First-principles data

* the gas-phase dissociative electron attachment e⁻ + Se(NH2)(NEt2) → Se(NEt2)⁻ + NH2: B2GP-PLYP-D3(BJ)//ωB97X-D3(BJ) (remark: not checked against measurements) thermochemical threshold Eth(0 K) 0.68 eV
* the gas-phase protolysis TaCl2F3 + HCl → TaCl3F2 + HF: transition-state theory with Eckart tunneling on PW6B95-D3(BJ)//ωB97X-D3(BJ) (remark: the same calculation in ωB97M-V missed its lab check on rates) log10 of the bimolecular rate constant in cm³/(molecule·s) at 100 °C (high-pressure limit) -17.1, log10 of the bimolecular rate constant in cm³/(molecule·s) at 200 °C (high-pressure limit) -16.3, log10 of the bimolecular rate constant in cm³/(molecule·s) at 300 °C (high-pressure limit) -15.8, log10 of the bimolecular rate constant in cm³/(molecule·s) at 400 °C (high-pressure limit) -15.4
* amorphous 1:1:2 indium-gallium-zinc oxide, O atom (bonded to 1 In, 1 Ga and 1 Zn at 1.83 to 2.11 Å), defect-free, quenched sample 8: HSE06 on r2SCAN geometries (remark: such values missed their lab check; a learned potential made the glass) nuclear quadrupole coupling constant C_Q of ¹⁷O -4.89 MHz
* an extra F atom in amorphous Ru37Ta37N26, mean over cells: r2SCAN (remark: not checked against measurements; a most stable site has a host atom moved to another place, and a lower one may have been missed; a learned potential made the glass) quantum zero-point correction to the solution energy at the preferred site from molecular F₂ gas 0.03 eV, ZPE contribution to the diffusion activation energy -0.01 eV
* beta-Ga₂O₃ (space group C2/m, #12), Ga vacancy next to Zr substituting for Ga, on the Ga site with 4 O neighbours at a mean 1.84 Å and the Ga site with 4 O neighbours at a mean 1.84 Å, net spin 2 μB at charge +2 and 1 μB at charge +1: HISS (remark: the same atoms are lower as another defect; one charge is never the lowest (negative U); the pair isn't bound at some charges; the carrier changes its orbital on the way; one vibration describes it poorly; the host also self-traps holes; such barriers missed their lab check, and real ones can be far lower) nonradiative hole capture barrier in the Marcus approximation, charge state +1 before capture 0.02 eV
* AlN, C substituting for N next to B substituting for Al, charge +2, spin 1/2, about Cs symmetry, nucleus: N with 4 Al at 1.86 to 1.93 Å, 3.32 Å from the atom with the most spin, mean of 2 alike: DD-PBE0 on HSE06 geometries ¹⁴N Fermi contact hyperfine constant 4.17 MHz, axial part b of the ¹⁴N hyperfine interaction (A∥ = a_iso + 2b) 1.37 MHz, integrated spin magnetization in the atom's Voronoi volume 0.024 electrons
* (101) face of alpha-cristobalite SiO₂ carrying 4.9 hydroxyls per square nanometre as single silanols, In atom (in C6H18ClInSbSi2; bonded to Cl and Sb, and to 2 O of the surface) of the adsorbed product of the step O-InCl2* + Sb(SiMe3)3 → O-InCl(Sb(SiMe3)2)* + SiMe3Cl (earlier: InCl3 monomer binds at O-H and loses Cl as HCl), coverage 0.61 per nm²: r2SCAN ΔSCF on r2SCAN+rVV10 geometries (remark: not checked against measurements; the product may have lower forms; less sure, as electrons probably drifted into a level that the hole pulls down) indium 3d5/2 core-electron binding energy shift (ΔCEBE) from In bonded to 3 Cl in gaseous InCl₃ -2.50 eV, final-state effect on the In 3d5/2 core-electron binding energy shift from In bonded to 3 Cl in gaseous InCl₃ -1.28 eV
* second transition state in the aqueous cleavage of the Si-H bond of Si(OSiH3)(SiH3)2-H (a cluster model of silicon's native oxide) by water (helped by H3PO4), 3 further explicit waters, etchant at 1 mol/L, associative path; at this point: 2 H transfers: B3LYP-D4/C-PCM Si–H distance to the leaving group 1.563 angstrom, imaginary-mode frequency νi (magnitude) 477 1/cm
* reaction 3 MoO2Cl2(g) + 4 NH3(g) → Mo(s) + 2 MoOCl3(g) + 2 H2(g) + 2 N2(g) + 4 H2O(g): r2SCAN+rVV10//rev-vdW-DF2 (remark: this method missed its lab check, putting depositions too far uphill) ΔE_rxn (electronic) 3.99 eV, ΔG at 200 °C with each gas at 1 bar 1.38 eV, ΔG at 300 °C with each gas at 1 bar 0.94 eV, ΔG at 400 °C with each gas at 1 bar 0.49 eV
* tetragonal ZrO₂, La substituting for Zr: r2SCAN with HSE06 band edges (remark: less sure for a partly filled d or f shell; the host's gap may be too narrow; this method missed its lab check) (+/−) thermodynamic transition level above the valence band edge 1.34 eV, (+/−) thermodynamic transition level below the conduction band edge 4.37 eV
* m-HfO₂, Nb substituting for Hf next to C substituting for O, charge -1, on the O site with 4 Hf at 2.14 to 2.25 Å, atom: Hf with 6 O at 2.05 to 2.27 Å and 1 C at 2.20 Å, 2.2 Å from the defect: r2SCAN ground-state q_Bader(Hf) 2.54 e, shift in the QTAIM atomic charge of Hf from its value in the defect-free crystal -0.11 e
* hydroxylated (0001) surface of α-Al₂O₃ with a bridging OH density of 15.3 nm⁻², O atom (in C6H14AlO2; bonded to C and Al; accepting an H bond from O; one of 2 alike) of the adsorbed product of the step O-H* + Al(OiPr)3 → O-Al(OiPr)2* + iPrOH, coverage 0.73 per nm²: PBEsol ΔSCF on r2SCAN+rVV10 geometries (remark: not checked against measurements; the product may have lower forms) core-level O 1s binding-energy shift (relative to O bonded to C and Al in gaseous Al(OiPr)3) -2.11 eV
* (0001) face of beta-Si₃N₄ carrying 6.0 NH₂ sites and 6.0 NH sites per nm², band of the symmetric N-H stretch of hydrogen-bonded NH2 bonded to Si (mixed with the N-H stretch of weakly hydrogen-bonded NH bonded to two Si; one mode per cell) at the reacting site after the step N-H* + N-Hf(NH2)3* → (N)2Hf(NH2)2* + NH3 (earlier: HfCl4 binds at N-H and loses Cl as HCl, then NH3 replaces the grafted group's Cl with NH2, releasing HCl (three times)), 1.5 nm² cell: PBEsol (remark: such values missed their lab check in r2SCAN+rVV10; the product may have lower forms) ω_harm 3263 1/cm
* Si₃H₈* + Cl* -> SiH₃SiH₂SiH₂* + HCl* on Ni/Si-terminated NiSi(111), Cl precoverage 6.9 per nm², 1.16 nm² cell: optB88-vdW//rev-vdW-DF2 (remark: not checked against measurements; an adsorbed state may be short-lived; the layer rearranges into a higher form than its reference, and a lower one may exist) energy of reaction with all species adsorbed separately 0.32 eV
* bare Ir(111), ordered monolayer of the alkyne C10H18 (R-C≡CH → RCC* + ½ H2, R = octyl), 5.24 molecules per nm², 1 per cell: r2SCAN+rVV10 on rev-vdW-DF2 geometries (remark: not checked against measurements) Φ_bare 5.64 eV
* GaN, P substituting for N next to Fe substituting for Ga, charge -1, spin 2, about Cs symmetry, nucleus: Ga with 4 N at 1.95 Å, 4.74 Å from the atom with the most spin: r2SCAN on HSE06 geometries nuclear quadrupole coupling constant (NQCC) of gallium-69 1.08 MHz, integrated spin magnetization in the atom's Voronoi volume 0.008 electrons
* amorphous 5:1:6 indium-gallium-zinc oxide, In atom (bonded to 5 O; 2.58 Å from the defect) at interstitial H (charge -1; as H on metal; nearest metals Zn at 1.6 Å, In at 2.6 Å, Zn at 2.7 Å, Ga at 3.1 Å and Zn at 3.1 Å): r2SCAN (remark: such values missed their lab check, which had only other elements; a learned potential made the glass; usually not the lowest form at this charge; includes a lasting rearrangement of the glass) nuclear quadrupole interaction constant C_Q(¹¹⁵In) 142 MHz, η (EFG) 0.55
* In-Zn-O in the amorphous phase (In:Zn at. ratio 2:1), O atom (bonded to 4 In; 3.93 Å from the defect) at an O vacancy holding one H (charge +1; as H on metal; the missing O was bonded to 3 In and 1 Zn; nearest metals Zn at 2.0 Å, In at 2.1 Å, In at 2.2 Å, In at 2.8 Å and In at 3.5 Å): r2SCAN (remark: not checked against measurements; a learned potential made the glass; without the cell's charged background, about 0.2 eV higher per unit of positive charge; with the core hole its sign may differ) ΔEB(O 1s, initial state) with respect to the pristine-film O average 0.23 eV, ΔEB(O 1s, initial state) with respect to the same site in the defect-free cell -0.07 eV
* clean Al(110) surface after addition of 13.3 O/nm², recoil ejection of O from the surface, kick along the outward normal to the O atom, which has 2 O-Al bonds to the surface and is outermost, 0.90 nm² cell at 0 K: r2SCAN (remark: this method missed its lab check on differences between elements' cohesive energies) unrelaxed removal energy of neutral O (all atoms fixed) 9.00 eV
* Ga-Zn-O in the amorphous phase (Ga:Zn at. ratio 2:1), Ga atom (bonded to 4 O at 1.80 to 1.87 Å), defect-free, quenched sample 4: HSE06 on r2SCAN geometries (remark: such values missed their lab check; a learned potential made the glass) gallium-71 quadrupolar coupling C_Q 14.0 MHz
* amorphous 5:1:3 indium-gallium-zinc oxide, In atom (bonded to 5 O and 1 H; to 6 O without the defect; 1.99 Å from the defect) at an O vacancy holding two H (charge 0; as two H on metals; the missing O was bonded to 2 In, 1 Ga and 1 Zn; nearest metals Zn at 2.1 Å, Ga at 2.1 Å, In at 2.2 Å, In at 2.3 Å and In at 3.4 Å): HSE06 on r2SCAN geometries (remark: such values missed their lab check, which had only other elements; a learned potential made the glass; the sign means little, as η is near 1) nuclear quadrupole interaction constant C_Q(¹¹⁵In) 161 MHz
* ZnO, S substituting for O next to Cu substituting for Zn, in its lowest form at each charge: DD-r2SCAN (remark: not checked against measurements) lowest principal value of the elastic dipole tensor for q = +1, EF = E_VBM (positive = expansive) 10.1 eV, median eigenvalue of Pij for q = +1 and EF = Ev (positive = lattice expansion) 11.3 eV, largest eigenvalue of the defect force-dipole tensor at charge +1, with the Fermi level at the valence band edge (positive when the defect expands the lattice) 15.0 eV
* atomic nitrogen on the bare Au(111) surface, coverage 0.86 per nm²: rev-vdW-DF2 (remark: the real surface's reconstruction is left out) shortest N(adsorbate)-Au(surface) bond length 2.05 angstrom
* Rh (space group Fm3̄m, #225), randomly distributed substitutional F on Rh sites, 5.8 per 100 lattice sites: r2SCAN on PBEsol geometries (remark: many defects may have changed form on relaxing) g(EF), electronic density of states per atom at the Fermi level 1.2 states/(eV atom)